DFT results

Y<sub>3</sub>Pd<sub>2</sub>AuIn<sub>3</sub> intermetallic (space group P-62m) was studied in r²SCAN, where its formation energy equals -0.87 eV atom⁻¹.
RhPd<sub>8</sub>Ag<sub>2</sub> intermetallic (space group C2/m) was studied in r²SCAN, where its formation energy equals 0.01 eV atom⁻¹.
Within r²SCAN, As1 N2 V4 Zn1 (space group P-6m2) is found to have a formation energy of -0.77 eV atom⁻¹.
Within r²SCAN, Ba2PdPtSn4 (space group Amm2) is found to have a formation energy of -0.78 eV atom⁻¹.